{"compound": "germanium (space group Fd-3m) with a substitutional nitrogen concentration of 1.4×10²¹ atoms/cm³ (3.12 at.%)", "system": "periodic dopants in charge state q = 0, undoped lattice parameters from r2SCAN, w/o SOC, CB edge taken as Ec(L)", "method": "DFT-r2SCAN", "remark": "not checked against measurements; one dopant per cell can't show mixed charge states", "number of free carriers per dopant in the host's bands": 0.00}
{"compound": "monoclinic β-Ga2O3 (C2/m) with 4.17% of the Ga atoms replaced by Y (1.6×10²¹ cm⁻³)", "system": "dopants: neutral and periodic, site neighbors: 6 O, lattice: undoped r2SCAN, site symmetry: m, SOC: off", "method": "DFT-r2SCAN", "remark": "not checked against measurements", "number of free carriers per dopant in the host's bands": 0.00}
{"compound": "monoclinic β-Ga2O3 (C2/m) with 8.33% of the Ga atoms replaced by Ce (3.2×10²¹ cm⁻³)", "system": "ordered neutral dopants, site CN = 6 (O neighbors), undoped-host lattice (r2SCAN), w/o SOC", "method": "HSE06 on r²SCAN geometries", "remark": "not checked against measurements; one dopant per cell can't show mixed charge states", "number of free carriers per dopant in the host's bands": 0.00}
{"compound": "monoclinic β-Ga2O3 (C2/m) with 8.33% of the Ga atoms replaced by Sb (3.2×10²¹ cm⁻³)", "system": "dopants: neutral and periodic, site neighbors: 6 O, lattice: undoped r2SCAN, site symmetry: m, SOC: off", "method": "HSE06 on r²SCAN geometries", "remark": "not checked against measurements; one dopant per cell can't show mixed charge states", "number of free carriers per dopant in the host's bands": 0.00}
{"compound": "SiGe (F-43m) with C on 0.926% of the Ge sites (2.2×10²⁰ cm⁻³)", "system": "ordered alloy, periodic array of neutral dopants, at the undoped r2SCAN lattice, no spin-orbit coupling", "method": "LAK on r²SCAN geometries", "remark": "not checked against measurements", "number of free carriers per dopant in the host's bands": 0.00}
{"compound": "SnO2:Ti (P42/mnm, 6.25% of the Sn sublattice, [Ti] = 1.7×10²¹ cm⁻³)", "system": "periodic dopants in charge state q = 0, undoped lattice parameters from r2SCAN, w/o SOC", "method": "LAK on r²SCAN geometries", "remark": "not checked against measurements", "number of free carriers per dopant in the host's bands": 0.00}
{"compound": "GaN (P63mc) at a doping level of 2.7×10²¹ cm⁻³ (6.25% substitution of N by Ge)", "system": "periodic dopants in charge state q = 0, undoped lattice parameters from r2SCAN, w/o SOC", "method": "TASK on r²SCAN geometries", "remark": "not checked against measurements; one dopant per cell can't show mixed charge states", "number of free carriers per dopant in the host's bands": 0.00}
{"compound": "F-43m SiGe containing 7.3×10²⁰ cm⁻³ of C_Ge defects (3.12% of Ge sites)", "system": "ordered alloy, periodically repeated neutral dopants, lattice constants fixed at the undoped r2SCAN values, no SOC", "method": "HSE06 on r²SCAN geometries", "remark": "not checked against measurements", "number of free carriers per dopant in the host's bands": 0.00, "theoretical band gap of the undoped host [eV]": 1.091}
{"compound": "Si3Ge:N (P-4m2, [N] = 7.5×10²⁰ cm⁻³, 6.25% of Ge sites)", "system": "ordered alloy, periodic array of neutral dopants, at the undoped r2SCAN lattice, site symmetry m, no spin-orbit coupling", "method": "LAK on r²SCAN geometries", "remark": "not checked against measurements; another form is close in energy, and other methods may prefer it; one dopant per cell can't show mixed charge states", "number of free carriers per dopant in the host's bands": 0.00}
{"compound": "SiC (polytype 3C, space group F-43m, dopant Sn, C-site dopant occupancy 3.12%, concentration 1.5×10²¹ cm⁻³)", "system": "periodic dopants in charge state q = 0, undoped lattice parameters from r2SCAN, w/o SOC", "method": "DFT-r2SCAN", "remark": "not checked against measurements", "number of free carriers per dopant in the host's bands": 0.00}
{"compound": "SiGe (F-43m) with Sn on 1.56% of the Ge sites (3.7×10²⁰ cm⁻³)", "system": "ordered alloy, periodic array of neutral dopants, at the undoped r2SCAN lattice, no spin-orbit coupling", "method": "TASK on r²SCAN geometries", "remark": "not checked against measurements", "number of free carriers per dopant in the host's bands": 0.00}
{"compound": "ZnO:Sn (P6₃mc) with [Sn] = 8.8×10²⁰ cm⁻³ (2.08% of Zn sites)", "system": "periodic dopants in charge state q = 0, undoped lattice parameters from r2SCAN, w/o SOC", "method": "DFT-r2SCAN", "remark": "not checked against measurements; one dopant per cell can't show mixed charge states", "number of free carriers per dopant in the host's bands": 0.00}
{"compound": "SiC (polytype 3C, space group F-43m, dopant Sn, Si-site dopant occupancy 6.25%, concentration 3.0×10²¹ cm⁻³)", "system": "periodic dopants in charge state q = 0, undoped lattice parameters from r2SCAN, w/o SOC", "method": "LAK on r²SCAN geometries", "remark": "not checked against measurements", "number of free carriers per dopant in the host's bands": 0.00}
{"compound": "GaN:Si (P6₃mc) with [Si] = 6.1×10²⁰ cm⁻³ (1.39% of N sites)", "system": "periodic dopants in charge state q = 0, undoped lattice parameters from r2SCAN, w/o SOC", "method": "LAK on r²SCAN geometries", "remark": "not checked against measurements; one dopant per cell can't show mixed charge states", "number of free carriers per dopant in the host's bands": 0.00}
{"compound": "ZnO (P63mc) at a doping level of 2.6×10²¹ cm⁻³ (6.25% substitution of Zn by Cd)", "system": "periodic dopants in charge state q = 0, undoped lattice parameters from r2SCAN, w/o SOC", "method": "LAK on r²SCAN geometries", "remark": "not checked against measurements", "number of free carriers per dopant in the host's bands": 0.00}
{"compound": "InGaZnO4:Ce (R3m, 25% substitution on the Ga site, [Ce] = 3.1×10²¹ cm⁻³)", "system": "crystal with separate Ga and Zn layers, neutral dopants in a periodic supercell, undoped r2SCAN lattice parameters, without SOC", "method": "HSE06 on r²SCAN geometries", "remark": "not checked against measurements; one dopant per cell can't show mixed charge states", "number of free carriers per dopant in the host's bands": 0.00}
{"compound": "SnO2:Zr (P42/mnm, 4.17% of the Sn sublattice, [Zr] = 1.1×10²¹ cm⁻³)", "system": "periodic dopants in charge state q = 0, undoped lattice parameters from r2SCAN, w/o SOC", "method": "HSE06 on r²SCAN geometries", "remark": "not checked against measurements", "number of free carriers per dopant in the host's bands": 0.00, "theoretical band gap of the undoped host [eV]": 2.828, "theoretical gap between the doped cell's filled and empty bands (at the sampled k-points) [eV]": 3.012}
{"compound": "InGaZnO4:Y (R3m, 25% substitution on the In site, [Y] = 3.1×10²¹ cm⁻³)", "system": "crystal with separate Ga and Zn layers, neutral dopants in a periodic supercell, undoped r2SCAN lattice parameters, without SOC", "method": "HSE06 on r²SCAN geometries", "remark": "not checked against measurements", "number of free carriers per dopant in the host's bands": 0.00, "theoretical band gap of the undoped host [eV]": 2.996, "theoretical gap between the doped cell's filled and empty bands (at the sampled k-points) [eV]": 3.315}
{"compound": "InGaZnO4:Al (R3m, 11.1% substitution on the Ga site, [Al] = 1.4×10²¹ cm⁻³)", "system": "crystal with separate Ga and Zn layers, neutral dopants in a periodic supercell, undoped r2SCAN lattice parameters, without SOC", "method": "HSE06 on r²SCAN geometries", "remark": "not checked against measurements", "number of free carriers per dopant in the host's bands": 0.00, "theoretical band gap of the undoped host [eV]": 2.995, "theoretical gap between the doped cell's filled and empty bands (at the sampled k-points) [eV]": 3.041}